First-principles data

Within r2SCAN+rVV10, a (100)-oriented LaRuNiGa2 surface [P4/nmm, tetragonal] (slab thickness = 6.5 Å) is found to have a γ_surf of 1.61 J/m^2.
a (001)-oriented CaLaSe2 surface [I4_1/amd, tetragonal] (slab thickness = 11.9 Å) was studied in hybrid DFT (HSE06) (remark: doubtful: it includes the strain energy of another functional's geometry), where its γ_surf equals 0.44 J/m^2.
Within hybrid DFT (HSE06), a (100)-oriented Ru2CoNiAl4 surface [I4/mmm, tetragonal] (slab thickness = 8.3 Å) (remark: doubtful: it includes the strain energy of another functional's geometry) is found to have a γ_surf of 2.33 J/m^2.
Within PET-MAD-S 1.6 (machine-learned potential), a (010)-oriented Pt5In2 surface [Cccm, orthorhombic] (slab thickness = 12.2 Å) is found to have a γ_surf of 1.63 J/m^2.
a (11-20)-oriented Cd3ZnS3Te surface [P3m1, trigonal] (slab thickness = 8.3 Å) was studied in HISS (remark: doubtful: it includes the strain energy of another functional's geometry), where its γ_surf equals 0.22 J/m^2.
Within LDA+U, a (100)-oriented Sr2TiPtO6 surface [I4/m, tetragonal] (slab thickness = 11.0 Å) (remark: doubtful: it includes the strain energy of another functional's geometry) is found to have a γ_surf of 1.76 J/m^2.
The (10-10) surface of ZrTi5 [P-62m] (4.4 Å film) was studied in EAM (force field), where its γ_surf equals 1.52 J/m^2.
Within optPBE-vdW, the (100) surface of YTe2 [P4/nmm] (6.6 Å film) (remark: doubtful: it includes the strain energy of another functional's geometry) is found to have a γ_surf of 0.68 J/m^2.
a (010)-oriented MgZrNi2 surface [Amm2, orthorhombic] (slab thickness = 10.1 Å) was studied in r2SCAN+rVV10, where its γ_surf equals 1.94 J/m^2.
Within MEAM (force field), a (100)-oriented Pt2Ni surface [I4/mmm, tetragonal] (slab thickness = 8.1 Å) is found to have a γ_surf of 2.08 J/m^2.
Within hybrid DFT (HSE06), a (10-10)-oriented LiTl2TiCl6 surface [P-3m1, trigonal] (slab thickness = 17.8 Å) is found to have a γ_surf of 0.05 J/m^2.
a (100)-oriented Li2TlAsS4 surface [I-42m, tetragonal] (slab thickness = 16.5 Å) was studied in rev-vdW-DF2 (remark: doubtful: it includes the strain energy of another functional's geometry), where its γ_surf equals 0.39 J/m^2.